Ir monomer on Au(111); transition-state theory on RPBE with r2SCAN+rVV10's prefactor (remark: the same calculation in r2SCAN+rVV10 missed its lab check on barriers; functionals disagree on its spin); surface-diffusion hop rate per path, lowest-barrier direction, 25 °C 2.3e+10 s⁻¹; surface-diffusion hop rate per path, lowest-barrier direction, 100 °C 5.7e+10 s⁻¹
single zinc adatom supported on monolayer PtSe2 in the 1T phase; transition-state theory on PBEsol with r2SCAN+rVV10's prefactor (remark: the same calculation in r2SCAN+rVV10 missed its lab check on barriers); surface-diffusion hop rate per path, lowest-barrier direction, 25 °C 2.1e+10 s⁻¹; surface-diffusion hop rate per path, lowest-barrier direction, 100 °C 6.3e+10 s⁻¹; surface-diffusion hop rate per path, lowest-barrier direction, 250 °C 2.2e+11 s⁻¹
Bi monomer on Re(0001); transition-state theory on PBEsol with r2SCAN+rVV10's prefactor (remark: the same calculation in r2SCAN+rVV10 missed its lab check on barriers); surface-diffusion hop rate per path, lowest-barrier direction, 25 °C 1.7e+10 s⁻¹; surface-diffusion hop rate per path, lowest-barrier direction, 100 °C 3.8e+10 s⁻¹
Zr monomer on Rh(111); transition-state theory on PBEsol (remark: the same calculation in r2SCAN+rVV10 missed its lab check on barriers); surface-diffusion hop rate per path, lowest-barrier direction, 25 °C 1.8e+07 s⁻¹; surface-diffusion hop rate per path, lowest-barrier direction, 100 °C 1.9e+08 s⁻¹; surface-diffusion hop rate per path, lowest-barrier direction, 250 °C 2.8e+09 s⁻¹; surface-diffusion hop rate per path, lowest-barrier direction, 400 °C 1.2e+10 s⁻¹
N monomer on Zn(0001); transition-state theory on r2SCAN+rVV10 (remark: this method missed its lab check on barriers); surface-diffusion hop rate per path, lowest-barrier direction, 25 °C 11000 s⁻¹; surface-diffusion hop rate per path, lowest-barrier direction, 100 °C 750000 s⁻¹; surface-diffusion hop rate per path, lowest-barrier direction, 250 °C 9.2e+07 s⁻¹; surface-diffusion hop rate per path, lowest-barrier direction, 400 °C 1.3e+09 s⁻¹
single P adatom on monolayer MoSe2; transition-state theory on rev-vdW-DF2 with r2SCAN+rVV10's prefactor (remark: the same calculation in r2SCAN+rVV10 missed its lab check on barriers); surface-diffusion hop rate per path, lowest-barrier direction, 25 °C 1.2e+06 s⁻¹; surface-diffusion hop rate per path, lowest-barrier direction, 100 °C 2e+07 s⁻¹; surface-diffusion hop rate per path, lowest-barrier direction, 250 °C 4.7e+08 s⁻¹; surface-diffusion hop rate per path, lowest-barrier direction, 400 °C 2.7e+09 s⁻¹
single germanium adatom supported on monolayer ZrS2 in the 1T phase; transition-state theory on r2SCAN+rVV10 (remark: this method missed its lab check on barriers; may depend on the cell and k-mesh); surface-diffusion hop rate per path, lowest-barrier direction, 25 °C 3200 s⁻¹; surface-diffusion hop rate per path, lowest-barrier direction, 100 °C 210000 s⁻¹; surface-diffusion hop rate per path, lowest-barrier direction, 250 °C 2.4e+07 s⁻¹; surface-diffusion hop rate per path, lowest-barrier direction, 400 °C 3.4e+08 s⁻¹
H monomer on Fe(100); transition-state theory on r2SCAN+rVV10 with RPBE's prefactor (remark: this method missed its lab check on barriers); surface-diffusion hop rate per path, lowest-barrier direction, 25 °C 2.1e+11 s⁻¹; surface-diffusion hop rate per path, lowest-barrier direction, 100 °C 4.7e+11 s⁻¹
Co adatom on θ-TaN(0001) with 1 ML NH at the next N sites; transition-state theory on r2SCAN+rVV10 with rev-vdW-DF2's prefactor (remark: this method missed its lab check on barriers; the search for paths was incomplete; the program warned about an electronic state; the slab's magnetism may be an artefact; an idealized termination); surface-diffusion hop rate per path, lowest-barrier direction, 25 °C 1.3e-05 s⁻¹; surface-diffusion hop rate per path, lowest-barrier direction, 100 °C 0.049 s⁻¹; surface-diffusion hop rate per path, lowest-barrier direction, 250 °C 620 s⁻¹; surface-diffusion hop rate per path, lowest-barrier direction, 400 °C 120000 s⁻¹
a single Y adatom on Pd(111); transition-state theory on r2SCAN+rVV10 with PBEsol's prefactor (remark: this method missed its lab check on barriers; the slab's magnetism may be an artefact); surface-diffusion hop rate per path, lowest-barrier direction, 25 °C 3.1e+10 s⁻¹; surface-diffusion hop rate per path, lowest-barrier direction, 100 °C 7e+10 s⁻¹
Mn adatom on monolayer WS2, biaxial tensile strain ε = 3%, single-adatom limit; transition-state theory on r2SCAN+rVV10 (remark: this method missed its lab check on barriers; may depend on the cell and k-mesh; functionals disagree on its spin); surface-diffusion hop rate per path, lowest-barrier direction, 25 °C 8.2e+07 s⁻¹; surface-diffusion hop rate per path, lowest-barrier direction, 100 °C 6.8e+08 s⁻¹; surface-diffusion hop rate per path, lowest-barrier direction, 250 °C 7.5e+09 s⁻¹; surface-diffusion hop rate per path, lowest-barrier direction, 400 °C 2.8e+10 s⁻¹
Nb adatom on bare MgO(100); transition-state theory on HSE06//r2SCAN+rVV10 with r2SCAN+rVV10's prefactor (remark: the same calculation in r2SCAN+rVV10 missed its lab check on barriers); surface-diffusion hop rate per path, lowest-barrier direction, 25 °C 150 s⁻¹; surface-diffusion hop rate per path, lowest-barrier direction, 100 °C 14000 s⁻¹; surface-diffusion hop rate per path, lowest-barrier direction, 250 °C 2.3e+06 s⁻¹; surface-diffusion hop rate per path, lowest-barrier direction, 400 °C 3.9e+07 s⁻¹
Os monomer on Ru(0001); transition-state theory on RPBE with r2SCAN+rVV10's prefactor (remark: the same calculation in r2SCAN+rVV10 missed its lab check on barriers); surface-diffusion hop rate per path, lowest-barrier direction, 25 °C 37 s⁻¹; surface-diffusion hop rate per path, lowest-barrier direction, 100 °C 5900 s⁻¹; surface-diffusion hop rate per path, lowest-barrier direction, 250 °C 1.9e+06 s⁻¹; surface-diffusion hop rate per path, lowest-barrier direction, 400 °C 4.8e+07 s⁻¹
Hf monomer on Cu(110); transition-state theory on PBEsol with r2SCAN+rVV10's prefactor (remark: the same calculation in r2SCAN+rVV10 missed its lab check on barriers; the adatom is metastable, as it's lower once it enters or rearranges the surface; the adatom is partly embedded, or the surface buckles under it; the prefactor is assumed, and may be tenfold off); surface-diffusion hop rate per path, lowest-barrier direction, 25 °C 1.5e+09 s⁻¹; surface-diffusion hop rate per path, lowest-barrier direction, 100 °C 6.8e+09 s⁻¹; surface-diffusion hop rate per path, lowest-barrier direction, 250 °C 3.7e+10 s⁻¹; surface-diffusion hop rate per path, lowest-barrier direction, 400 °C 9.4e+10 s⁻¹
N monomer on the bare WC(0001) surface with W termination; transition-state theory on RPBE with r2SCAN+rVV10's prefactor (remark: the same calculation in r2SCAN+rVV10 missed its lab check on barriers); surface-diffusion hop rate per path, lowest-barrier direction, 25 °C 0.00036 s⁻¹; surface-diffusion hop rate per path, lowest-barrier direction, 100 °C 0.74 s⁻¹; surface-diffusion hop rate per path, lowest-barrier direction, 250 °C 4500 s⁻¹; surface-diffusion hop rate per path, lowest-barrier direction, 400 °C 560000 s⁻¹
a single Ge adatom on Hf(0001); transition-state theory on PBEsol (remark: the same calculation in r2SCAN+rVV10 missed its lab check on barriers); surface-diffusion hop rate per path, lowest-barrier direction, 25 °C 6.8e+08 s⁻¹; surface-diffusion hop rate per path, lowest-barrier direction, 100 °C 3.5e+09 s⁻¹; surface-diffusion hop rate per path, lowest-barrier direction, 250 °C 2.3e+10 s⁻¹; surface-diffusion hop rate per path, lowest-barrier direction, 400 °C 6.6e+10 s⁻¹
a single H adatom on Mo(100); transition-state theory on PBEsol (remark: the same calculation in r2SCAN+rVV10 missed its lab check on barriers; the search for paths was incomplete; a saddle lies slightly off the traced path; the prefactor is assumed, and may be tenfold off); surface-diffusion hop rate per path, lowest-barrier direction, 25 °C 3.5e+09 s⁻¹; surface-diffusion hop rate per path, lowest-barrier direction, 100 °C 2e+10 s⁻¹; surface-diffusion hop rate per path, lowest-barrier direction, 250 °C 1.5e+11 s⁻¹; surface-diffusion hop rate per path, lowest-barrier direction, 400 °C 5.1e+11 s⁻¹
lone Ru adatom on 3% biaxially compressed Pt(111); transition-state theory on RPBE with r2SCAN+rVV10's prefactor (remark: not checked against measurements; only a scale, as the barrier is under 3 kT); surface-diffusion hop rate per path, lowest-barrier direction, 400 °C 1.8e+11 s⁻¹
Si monomer on Mg(0001); transition-state theory on PBEsol with r2SCAN+rVV10's prefactor (remark: the same calculation in r2SCAN+rVV10 missed its lab check on barriers; only a scale, as the barrier is under 3 kT); surface-diffusion hop rate per path, lowest-barrier direction, 400 °C 3.7e+11 s⁻¹
a single Mn adatom on Ni(111) under 1.5% of biaxial compression; transition-state theory on RPBE (remark: not checked against measurements; only a scale, as the barrier is under 3 kT); surface-diffusion hop rate per path, lowest-barrier direction, 25 °C 2.4e+11 s⁻¹; surface-diffusion hop rate per path, lowest-barrier direction, 100 °C 3.5e+11 s⁻¹; surface-diffusion hop rate per path, lowest-barrier direction, 250 °C 5.6e+11 s⁻¹; surface-diffusion hop rate per path, lowest-barrier direction, 400 °C 7.2e+11 s⁻¹
a single Mn adatom on monolayer MoS2 under 1.5% of biaxial tension; transition-state theory on PBEsol with r2SCAN+rVV10's prefactor (remark: the same calculation in r2SCAN+rVV10 missed its lab check on barriers; functionals disagree on its spin); surface-diffusion hop rate per path, lowest-barrier direction, 25 °C 3.2 s⁻¹; surface-diffusion hop rate per path, lowest-barrier direction, 100 °C 810 s⁻¹; surface-diffusion hop rate per path, lowest-barrier direction, 250 °C 450000 s⁻¹; surface-diffusion hop rate per path, lowest-barrier direction, 400 °C 1.5e+07 s⁻¹
a single Cu adatom on monolayer 1T-HfSe2; transition-state theory on r2SCAN+rVV10 (remark: this method missed its lab check on barriers; may depend on the cell and k-mesh); surface-diffusion hop rate per path, lowest-barrier direction, 25 °C 280 s⁻¹; surface-diffusion hop rate per path, lowest-barrier direction, 100 °C 30000 s⁻¹; surface-diffusion hop rate per path, lowest-barrier direction, 250 °C 6e+06 s⁻¹; surface-diffusion hop rate per path, lowest-barrier direction, 400 °C 1.1e+08 s⁻¹
Bi adatom on bare TiC(100); transition-state theory on r2SCAN+rVV10 (remark: this method missed its lab check on barriers); surface-diffusion hop rate per path, lowest-barrier direction, 25 °C 4.6e+08 s⁻¹; surface-diffusion hop rate per path, lowest-barrier direction, 100 °C 2.5e+09 s⁻¹; surface-diffusion hop rate per path, lowest-barrier direction, 250 °C 1.7e+10 s⁻¹; surface-diffusion hop rate per path, lowest-barrier direction, 400 °C 5.1e+10 s⁻¹
O adatom on bare ZrN(100); transition-state theory on r2SCAN+rVV10 (remark: this method missed its lab check on barriers; the program warned about an electronic state); surface-diffusion hop rate per path, lowest-barrier direction, 25 °C 1.2e+07 s⁻¹; surface-diffusion hop rate per path, lowest-barrier direction, 100 °C 1.4e+08 s⁻¹; surface-diffusion hop rate per path, lowest-barrier direction, 250 °C 2.4e+09 s⁻¹; surface-diffusion hop rate per path, lowest-barrier direction, 400 °C 1.2e+10 s⁻¹